Task: estimate the GGA-PBEsol result for Co interface diffusion at the Cu(111) ∥ α-quartz SiO2(0001) CSL interface (O-terminated) (commensurate 4:1 interface supercell, rotated 0°, SiO2 strained 2.8%/2.8%) (remark: the same calculation in r2SCAN missed its lab check; an idealized interface).
Answer: substitutional cobalt energy relative to the most stable cobalt state there 0.00 eV, substitutional cobalt–copper vacancy pair energy relative to the most stable cobalt state there 0.12 eV and energy penalty for Co as an interstitial or interstitialcy relative to its most stable state there 0.74 eV